First-principles data

formula  symmetry  case  experiment  method  remark  result
AlIrO₃  C2/m  -  -  r2SCAN  -  volume per atom 11 Å³/atom
Fe2Mo2O9  Cmc21  -  -  r2SCAN+U  -  volume per atom 14 Å³/atom
Cs₂KOsO₆  Fmm2  -  -  r2SCAN  -  ρ_calc 5.25 g/cc; E_coh 4.16 eV/atom
YNb₂Al₄ (101) surface  I4/mmm  -  -  r2SCAN  -  specific surface energy 1.9 J/m^2
ClF·HF  P2₁  -  -  rev-vdW-DF2  -  volume per atom 15 Å³/atom
Hg₂MnF₆  Pca2₁  -  -  r2SCAN+U+rVV10  the magnetic order is undecided  magnetic moment 0.0 μB per atom
CaOs₂O₆  Pmc2₁  -  -  r2SCAN  -  volume per atom 12 Å³/atom
VRu₃Si₂  P4/nmm  -  -  r2SCAN  -  ΔHf -0.6 eV/atom
LaZnO₂  P4/mmm  -  -  r2SCAN  -  ρ_calc 7.07 g/cc; decomposition energy (negative if stable) 332 meV per atom; E_coh 5.15 eV/atom; density of states at the Fermi level 0.28 per eV per atom
ZrAg₄As₃  Pm  -  -  r2SCAN+rVV10  -  ΔHf -0.3 eV/atom
strontium digallide  P6/mmm  -  -  r2SCAN  -  ρ_calc 4.90 g/cc; decomposition energy (negative if stable) -55 meV per atom; E_coh 3.09 eV/atom; density of states at the Fermi level 0.38 per eV per atom
Sc₂IrO₅  Cmcm  -  -  r2SCAN  -  volume per atom 13 Å³/atom
ZrSnSiO₆  C2/m  -  -  r2SCAN  -  magnetic moment 0.0 μB per atom
VMn3C  P4/mmm  -  -  r2SCAN  -  rigidity modulus 93 GPa; Young's modulus of elasticity 223 GPa
LaAu2InO4  P2/c  -  -  r2SCAN  -  magnetic moment 0.0 μB per atom
zinc-blende InP  F-43m  -  bulk modulus = 72.5 GPa  r2SCAN+rVV10  -  compression modulus 71 GPa
Pa2TcGa  Fm-3m  -  -  r2SCAN  -  magnetic moment 0.0 μB per atom
BaMgTe2  Fdd2  -  -  HSE06  -  ΔHf -1.5 eV/atom
Nb₂Fe₃Zn  P6₃/mmc  double counting: fixed, bands: r2scan, kelvin: 600  -  r2SCAN+DMFT at 600 K with a fixed double counting, paramagnetic  -  PM-state E_gap (DMFT) 0.0 eV; DMFT long-time local moment along one axis in the paramagnetic state, maximum over sites 0.97 Bohr magnetons; maximum DMFT instantaneous local moment √⟨m_z²⟩ 1.98 Bohr magnetons
Bi₂SbTe₅  P4/mmm  -  -  r2SCAN+rVV10  -  ρ_calc 7.59 g/cc; decomposition energy (negative if stable) 191 meV per atom; E_coh 2.57 eV/atom; density of states at the Fermi level 0.46 per eV per atom
Co₃NiAlSi₃  P1  double counting: fixed, bands: r2scan, kelvin: 600  -  r2SCAN+DMFT at 600 K with a fixed double counting, paramagnetic  -  PM-state E_gap (DMFT) 0.0 eV; correlation-induced mass enhancement calculated with DMFT 1.28; electronic specific heat coefficient γ per formula unit from dynamical mean-field theory 3.1 mJ/(mol K²); DMFT long-time local moment along one axis in the paramagnetic state, maximum over sites 0.06 Bohr magnetons; maximum DMFT instantaneous local moment √⟨m_z²⟩ 1.29 Bohr magnetons
SnMo₂Se₅  P2₁/c  -  -  r2SCAN+rVV10  -  ρ_calc 6.45 g/cc; decomposition energy (negative if stable) 20 meV per atom; E_coh 4.29 eV/atom
BiTiO3  P-1  -  -  r2SCAN+U+rVV10  -  ρ_calc 6.94 g/cc; decomposition energy (negative if stable) 72 meV per atom; density of states at the Fermi level 0.04 per eV per atom
Ba₃MoS₆  P2₁/c  -  -  r2SCAN  -  ΔHf -1.7 eV/atom
RhSbTeO₆  P2₁  -  -  r2SCAN+rVV10  -  ρ_calc 6.81 g/cc; decomposition energy (negative if stable) 65 meV per atom; E_coh 4.35 eV/atom; density of states at the Fermi level 0.13 per eV per atom
Co₅Ni₃  Im-3m  -  -  r2SCAN  -  rigidity modulus 64 GPa; Young's modulus of elasticity 172 GPa
VSe₅  C2  -  -  r2SCAN+rVV10  -  compression modulus 22 GPa
Mg3MnFe4Mo4O16  Cm  -  -  r2SCAN+U, by a search for non-collinear orders  -  net magnetic moment (non-collinear calculation) 6.91 μB per formula unit
Sr₂FeGaAsO₃  P4/nmm  -  -  PBEsol  -  rigidity modulus 59 GPa; Young's modulus of elasticity 148 GPa
Co₂SiB (001) surface  P2₁  -  -  r2SCAN  -  specific surface energy 2.1 J/m^2
LaAl25O38  P-6m2  -  -  HSE06  -  calculated Eg 1.2 eV
Na4LiH5  Immm  -  -  HSE06  -  calculated Eg 4.8 eV